DFT results

Hf3Ti2Se9Te in P3m1, -1.5% uniaxial strain along [11-20] by r2SCAN+D3(BJ) (remark: doubtful: the average over energy may be far from the value at the Fermi level itself, and can even change the other way) → D(E) averaged from about 0.4 eV below to about 0.4 eV above E_F 0.203 states/eV per atom
orthorhombic CoCu₄Sn₇ in Cmm2, no. 35 by r2SCAN → D(E) averaged from about 0.4 eV below to about 0.4 eV above E_F 0.480 states/eV per atom
PdSe2 in Pa-3, at 2 GPa by HSE06 → D(E) averaged from about 0.4 eV below to about 0.4 eV above E_F 0.459 states/eV per atom
monoclinic TaMo₂O₈ in C2/m, no. 12 by r2SCAN → D(E) averaged from about 0.4 eV below to about 0.4 eV above E_F 0.235 states/eV per atom